Calculated properties

Crystal & System & Functional & Remark & Result \\
\hline
amorphous Si$_{3}$N$_{4}$, surface groups: 4.3 NH$_{2}$/nm² + 4.3 NH/nm² & reaction N-H* + Mo(NMe2)4 → N-Mo(NMe2)3* + HNMe2 (Mo(NMe2)4 = tetrakis(dimethylamido)molybdenum) at a full inhibitor layer of acetic acid (bound by AcOH + NH2* → C2H3O2* + NH3; 4.3 per nm²), at a gas pressure of 10 Pa, in a 1.16 nm² simulation cell & transition-state theory on rev-vdW-DF2//r2SCAN+rVV10 & not checked against measurements; its edge-sharing tetrahedra may be unusually reactive; one patch of a glass that a learned potential made; the slab has a lower form; with estimated vibrations & Arrhenius activation energy of the surface reaction starting from the adsorbed state at 250 °C 1.94 eV; base-10 logarithm of the unimolecular rate constant from the adsorbed state in s⁻¹ at 250 °C -6.7; log10 of the fraction of impinging molecules that react at 250 °C -20.6 \\
amorphous HfO2 with 6.7 OH per nm² & reaction [C4H11O3P]* + Ru(tmm)(CO)3 → [C4H11O3P]Ru(tmm)(CO)2* + CO (Ru(tmm)(CO)3 = tricarbonyl(trimethylenemethane)ruthenium) at a full inhibitor layer of butylphosphonic acid (bound by BuPO3H2 + OH* → PC4H10O3* + H2O; 3.3 per nm²), 1.19 nm² cell, gas at 10 Pa & transition-state theory on optB88-vdW//r2SCAN+rVV10 & not checked against measurements; one patch of a glass that a learned potential made; with estimated vibrations & Arrhenius activation energy of the surface reaction starting from the adsorbed state at 250 °C 2.24 eV; base-10 logarithm of the unimolecular rate constant from the adsorbed state in s⁻¹ at 250 °C -8.4; log k$_{b}$ (base 10, backward reaction, s⁻¹) at 250 °C 9.0; Arrhenius-form activation energy for release of the gaseous product from the surface at 250 °C 0.14 eV; base-10 logarithm of the product desorption rate constant in s⁻¹ at 250 °C 12.5; log10 of the fraction of impinging molecules that react at 250 °C -19.6 \\
a-SiO$_{2}$ (4.1 OH/nm²) & reaction [C4H9O3P]H* + Ru(EtCp)2 → [C4H9O3P]Ru(EtCp)* + EtCpH (Ru(EtCp)2 = bis(ethylcyclopentadienyl)ruthenium) at a full inhibitor layer of butylphosphonic acid (bound by BuPO3H2 + OH* → PC4H10O3* + H2O; 3.4 per nm²), at a gas pressure of 10 Pa, in a 1.45 nm² simulation cell & transition-state theory on r2SCAN+rVV10 & not checked against measurements; an upper limit; from a constrained structure, not a true saddle; one patch of a glass that a learned potential made; the slab has a lower form; with estimated vibrations & Arrhenius activation energy of the surface reaction starting from the adsorbed state at 250 °C 2.90 eV; log10(A / s⁻¹) for the reaction from the adsorbed state at 250 °C 11.1; base-10 logarithm of the unimolecular rate constant from the adsorbed state in s⁻¹ at 250 °C -16.9; log k$_{b}$ (base 10, backward reaction, s⁻¹) at 250 °C 1.2; log10 of the fraction of impinging molecules that react at 250 °C -28.8 \\
bare Cu(111) surface & reaction RuO4 → RuO3* + O* at a full inhibitor layer of 1-hexyne (bound by BuCCH → C6H9* + ½ H2; 6.1 per nm²), at a gas pressure of 10 Pa, in a 1.48 nm² simulation cell & transition-state theory on r2SCAN+rVV10 & not checked against measurements; each molecule is taken to wait as the bound ion; from a constrained structure, not a true saddle; the adsorbed precursor is ionized, so this holds only at about one per cell; the inhibitors move aside, over an unknown barrier; the rate leaves out the wait in a deeper state, so may be far too fast; the top may be a constrained point on the way into the layer; with estimated vibrations & Arrhenius activation energy of the surface reaction starting from the adsorbed state at 250 °C 1.09 eV; log10(A / s⁻¹) for the reaction from the adsorbed state at 250 °C 12.1; base-10 logarithm of the unimolecular rate constant from the adsorbed state in s⁻¹ at 250 °C 1.5 \\